Crystal, Case, Method, Remark, Result
H-terminated Si(100)-(2×1) (one H per dimer atom), "gain peak (mostly the twist of CH2 bonded to C and Si) in the infrared difference spectrum (after less before, reacting groups only, field normal to the surface, 20 cm-1 line width) of the step Si-H* + Si(nPr)Cl3 → Si-Si(nPr)Cl2* + HCl, slab model with a cell area of 1.2 nm²", r²SCAN+rVV10, the product may have lower forms, harmonic normal-mode frequency 1224 cm⁻¹
α-cristobalite SiO2(101) with 4.9 single silanols per nm², "band of the Si-O stretch of OH bonded to Hf and Si (one mode per cell) at the reacting site after the step O-SiMe3* + HfCl4 → O-HfCl3* + SiMe3Cl (earlier: SiMe3(NMe2) binds at O-H and loses NMe2 as HNMe2), 1.6 nm² cell", r²SCAN+rVV10, "such values missed their lab check in r2SCAN+rVV10; the product may have lower forms; less sure, as it couples to atoms that were held", harmonic normal-mode frequency 829 cm⁻¹; ν̃_harm with H replaced by ²H 810 cm⁻¹